First-principles data

formula; symmetry; system; method; calculated E_gap [eV]
RuRhInSn; F-43m; -; HISS; 0.00
tetragonal TaFePtPd intermetallic; I-4m2, tetragonal; -; PBEsol+DMFT; 0.00
monoclinic Zn2Mg2CdS2Te3; Cm, monoclinic; -; HSE06; 2.11
WC-type ZrTe; -; [11-20] axis strained by +1.5%, remaining dimensions unchanged; WC; 0.00
LaRh3Al2; P6/mmm; on the lattice of LaAg3Al2; HSE06; 0.00
stannite-type CdCu2SiTe4; -; (110)-plane biaxial strain: +3%; evGW@r²SCAN; 0.57
cubic gold silicide Au2Si; Fm-3m, cubic; -; HSE06; 0.00
WPt2Ni; I4/mmm; on the lattice of TaPt2Ni; HSE06; 0.00